When a vacant Al site paired with Be substituting for Al in wurtzite aluminium nitride (charge -1, spin 3/2, about Cs symmetry, nucleus: Al with 4 N at 1.87 to 1.91 Å, 1.87 Å from the atom with the most spin, mean of 2 alike) is calculated with r2SCAN on HSE06 geometries (remark: a state with opposed spins is lower; the ground state is unsure; the sign means little, as η is near 1), the quadrupole coupling eQVzz/h of ²⁷Al is 4.59 MHz.